Calculated properties

[r²SCAN] anatase TiO2 (I41/amd), Al on Ti's site, net spin 2 μB at charge +1 and 1 μB at charge 0 (remark: the same atoms are lower as another defect; one charge would lose its carrier to a band; from an extrapolated curve; such barriers missed their lab check, and real ones can be far lower): classical capture barrier from the configuration-coordinate curves (electron capture at charge +1) = 0.88 eV, Marcus capture barrier (electron capture at charge +1) = 1.02 eV
[r²SCAN+rVV10//rev-vdW-DF2] SiCl2 adsorbed on Rh(100) (remark: the same calculation in rev-vdW-DF2 missed its lab check on binding energies; some starts fell apart, so it may be short-lived): harmonic free energy of adsorption at 10 Pa (200 °C) = -2.90 eV, harmonic free energy of adsorption at 10 Pa (300 °C) = -2.64 eV, harmonic free energy of adsorption at 10 Pa (400 °C) = -2.39 eV
[PBEsol on HSE06 geometries] 4H-carborundum (P6_3mc), Ti_Si–N_i pair, 4H polytype, charge +2, spin 1/2, on the quasi-cubic site of Si, about Cs symmetry, nucleus: Ti with 5 C at 1.96 to 2.79 Å, 1 N at 2.15 Å and 2 Si at 2.64 Å, part of the defect, 2.15 Å from the atom with the most spin: net spin on the atom (in its Voronoi cell) = 0.008 electrons
[PBEsol on r²SCAN geometries] Ti2AlN (P63/mmc), Bi migration by the vacancy mechanism, on Al's site, paired with a vacancy of Al (remark: the same calculation in r2SCAN missed its lab check; diffusion in real samples may be far faster): activation energy of diffusion with equilibrium vacancies (against bulk Al) = 3.49 eV
[HSE] C on N's site beside a vacancy of N in free-standing monolayer h-BN (remark: such values missed their lab check): transition level above valence band (+1/0) = 0.57 eV, transition level relative to the vacuum level (+1/0) = -6.00 eV, transition level above valence band (0/-1) = 4.82 eV, transition level relative to the vacuum level (0/-1) = -1.75 eV
[harmonic transition-state theory on optB88-vdW//rev-vdW-DF2] reaction HfCp(NH)Cl* → HfCpCl* + NH* on Hf/N-terminated HfN(100) (remark: the same calculation in rev-vdW-DF2 missed its lab check on barriers): log10 of the forward rate constant in s⁻¹ (200 °C) = -8.7, log10 of the forward rate constant in s⁻¹ (300 °C) = -4.8, log10 of the forward rate constant in s⁻¹ (400 °C) = -2.1, log10 of the backward rate constant in s⁻¹ (300 °C, per site at unit coverages) = 8.0
[HSE] tetragonal strontium titanium oxide (I4/mcm), Rh_Ti defect, μ_tot(q = +1) = 2 μB, μ_tot(q = 0) = 1 μB (remark: depends on the cell's size; may include a distortion of the host itself): transition level above valence band (+1/0) = 0.95 eV, transition level below conduction band (+1/0) = 2.41 eV
[HSE] Ga dangling bond back-bonded to three N atoms near the Al2O3/Al0.25Ga0.75N(0001) interface, 0.9 Å into the Al0.25Ga0.75N from interface 1, the Ga face, (0001), of Al0.25Ga0.75N against Al2O3, total charge 0, reaction: Ga-H + NH3 → Ga-NH2 + H2 (remark: one path at one site in one model; an end point may not be fully relaxed; not checked against measurements): energy of the transition state relative to the neutral passivated site alone and NH3 in the gas = 2.07 eV, energy of the final state relative to the neutral passivated site alone and NH3 in the gas = 1.43 eV
[HSE06 ΔSCF on r²SCAN geometries] amorphous In-Ga oxide (In:Ga = 3:1), O atom (neighbours Ga at 1.93 Å (which has 6 O), Ga at 1.98 Å (5 O), In at 2.24 Å (6 O), In at 2.27 Å (6 O)), defect-free, quenched sample 8 (remark: not checked against measurements; a learned potential made the glass): core-level O 1s binding-energy shift (relative to its element's mean in the defect-free film) = -0.20 eV
[r²SCAN] amorphous ternary oxide containing indium and gallium in a mole ratio of 2 to 1, Ga atom (bonded to 4 O; 3.33 Å from the defect) at interstitial H (charge -1; as H on metal; nearest metals In at 1.9 Å, In at 1.9 Å, Ga at 2.3 Å, In at 3.2 Å and Ga at 3.3 Å) (remark: not checked against measurements; a learned potential made the glass; usually not the lowest form at this charge; without the cell's charged background, about 0.2 eV higher per unit of positive charge; with the core hole its sign may differ): initial-state Ga 1s binding-energy shift (relative to its element's mean in the defect-free film) = -0.23 eV, initial-state Ga 1s binding-energy shift (relative to the same atom without the defect) = -0.14 eV
[HSE06-D3//r²SCAN+rVV10] atomic N adsorbed on GaN(10-10), with one OH on each top Ga and one H on each top N, 1.01/nm² coverage (remark: not checked against measurements; at best metastable, as a reacted form is lower in r2SCAN+rVV10; a bond of the surface opens): adsorption energy (negative if bound) = -1.13 eV, adsorption energy (against half a free N2 molecule) = 3.78 eV
[r²SCAN] a C dangling bond (backed by three Si, a C adatom over a second-layer C) with added F near the interface of SiO2 on the polar faces of 4H-SiC (model 2), 0.4 Å into the amorphous SiO2 from interface 1, the Si face, (0001), of 4H-SiC against SiO2 (remark: one site in one model; the site was built around H, so may be tight; a lower structure may be missing; not checked against measurements): binding energy (positive if bound) relative to a free F atom (charge 0 before and after) = 4.80 eV, binding energy (positive if bound) relative to a free F atom (Fermi level at the VBM of 4H-SiC) = 2.75 eV, binding energy (positive if bound) relative to a free F atom (Fermi level at mid-gap of 4H-SiC) = 4.05 eV, binding energy (positive if bound) relative to a free F atom (Fermi level at the CBM of 4H-SiC) = 4.80 eV
[rev-vdW-DF2] (101) surface of α-cristobalite SiO2 with 4.9 Q³ silanols/nm², band of the torsion of OH bonded to Si (one mode per cell) at the reacting site after the step O-HfBr3* + H → O-HfBr2* + HBr (earlier: HfBr4 binds at O-H and loses Br as HBr), lateral cell size 1.6 nm² (remark: such values missed their lab check in r2SCAN+rVV10; the product may have lower forms): harmonic wavenumber = 459 cm-1
[r²SCAN molecular dynamics] amorphous HfO2 with 6.7 OH per nm², then with OH replaced by F at 5.0 per nm², recoil ejection of HfF from the surface, 26.71 eV recoil along the outward surface normal applied to HfF as a unit, bridging ligands included, 5 Hf-O and 1 F-Hf surface bonds, Hf 4.36 Å beneath the topmost atom, 1.19 nm² supercell, T = 0 K, single MD trajectory, fragment taken as the kicked atoms with any ligands carried along, less any that detached (remark: may be off, as the trajectory didn't conserve energy well; a learned potential made the glass): kinetic energy of the departing fragment along the normal (at 10.3 fs) = 25.03 eV, kinetic energy of the departing fragment along the normal (at 20.8 fs) = 22.11 eV, kinetic energy of the departing fragment along the normal (at 32.8 fs) = 18.66 eV, kinetic energy of the departing fragment along the normal (at 44.8 fs) = 14.13 eV, kinetic energy of the departing fragment along the normal (at 58.3 fs) = 10.63 eV, kinetic energy of the departing fragment along the normal (at 76.3 fs) = 7.78 eV
[r²SCAN+rVV10 on rescaled rev-vdW-DF2 geometries] Ga in place of one Ni atom 1.6 Å below the Ni/Si-terminated NiSi(010) surface, axes b < a < c (remark: the same calculation in rev-vdW-DF2 missed its lab check on pure metals; metastable, as a structure with a displaced host atom lies lower): substitution energy (Ga taken from gaseous GaH3 minus 3/2 H2, Ni returned to ferromagnetic solid Ni) = 0.45 eV, segregation energy (from the like site 5.0 Å deep, negative if this site is favored) = -0.53 eV
[GGA-PBEsol] clean (0001) surface of ruthenium, band of the umbrella of CH3 bonded to Al (one mode per cell) at the reacting site before the step AlMe2* → AlMe* + Me* (earlier: AlMe3 monomer dissociates at its bond to Me), lateral cell size 1.0 nm² (remark: not checked against measurements; one Me had left the Al atom beforehand, which the equation doesn't show; other bonds also changed, which the equation doesn't show): infrared intensity (per cell, field normal to the surface) = 9.6 km/mol
[rev-vdW-DF2] reaction Si3H8* → SiH3SiH2SiH2* + H* on Si-terminated Mo3Si(110) precovered with 3.7 N(CH3)2 per nm², simulation cell of 1.35 nm² in the surface plane (remark: not checked against measurements; the layer rearranges into a higher form than its reference, and a lower one may exist; an adsorbate has partly split; the search may have missed a lower arrangement of the layer): reaction energy (each species adsorbed separately) = -0.28 eV
[DD-RSH-CAM] ZrSiO4 (zirconium orthosilicate) (I4_1/amd), Ca_Zr defect (remark: a charge may not be stable): zero phonon line (electron capture at charge -1) = 6.02 eV, relaxation energy (electron capture at charge -1) = 1.50 eV, mean phonon energy (electron capture at charge -1) = 81 meV, lower bound on the Huang Rhys factor (electron capture at charge -1) = 18.4, classical barrier to nonradiative capture (electron capture at charge -1) = 3.43 eV, emission peak if radiative (electron capture at charge -1) = 4.53 eV
[r²SCAN+rVV10 on rev-vdW-DF2 geometries] (0001) face of bare cobalt, ordered monolayer of the phosphonic acid C11H26NO3P (R-PO(OH)2 → RPO3H* + ½ H2, R = 11-aminoundecyl), 1-molecule cell, 3.81 molecules/nm² (remark: not checked against measurements): reaction energy per molecule (from the uncoated surface and the gas, negative if favourable) = -2.84 eV, work function of the uncoated surface = 5.12 eV
[LC-ωPBE-D3(BJ)/SMD//B3LYP-D4 with no outer waters] aqueous conversion of [V(C2H4O2)(OH)(H2O)4]²⁺ (octahedral, triplet, ligand bound by 1 carboxyl O, protonated at carboxyl O) to [V(C2H3O2)(H2O)5]²⁺ (octahedral, triplet, ligand bound by 1 carboxyl O), balanced by liquid water; ligand, in any protonation state: acetate (remark: not checked against measurements): standard Gibbs energy change at 25 °C = 5.9 kJ/mol
[RPBE//rev-vdW-DF2] H2O2* → OOH* + H* on Mo(110) precovered with 10.7 O/nm², simulation cell of 1.12 nm² in the surface plane (remark: the layer has a lower arrangement that the search missed; any barrier to entering the layer is left out; only an estimate, as no saddle converged): energy of the transition state relative to the gas-phase reactant = 0.92 eV
[HSE] S_Te in free-standing monolayer 2H-WTe2 (remark: a lower bound, as the guest's own compounds aren't counted; not checked against measurements): formation energy when neutral (W-rich, with S from α-S) = -1.22 eV, formation energy when neutral (Te-rich, with S from α-S) = -1.03 eV
[r²SCAN ΔSCF on HSE06 geometries] HfO2/SiO2 doped with La on (001)-oriented Si, Hf atom (bonded to 6 O at 2.04 to 2.23 Å; 4.7 Å into the amorphous HfO2 from the SiO2/HfO2 interface nearest the channel's lower face) in a stack (remark: atoms' shifts narrowly missed their lab check; one small model of the interface; a final state kept from drawing electrons into an empty level; the frozen core made Hf's shifts 21% too large in test molecules): core-level Hf 4f binding-energy shift (relative to the mean line inside the amorphous HfO2) = 0.29 eV
[HSE06-D3(BJ)//r²SCAN+rVV10 with a CCSD(T) cluster correction] Si(111), with one H on each top Si atom, etch step (*Si)Si(OH)3 + H(g) → *Si• + SiH(OH)3(g) (H• breaking the last Si-Si back bond), 1.15 nm² cell (remark: this method missed its lab check on barriers; a lower path may exist; a state is metallic, and so sensitive to the k-mesh; its electronic state is in doubt; semilocal DFT tends to lower or remove radicals' barriers): transition-state energy (relative to the separated reactants) = 0.97 eV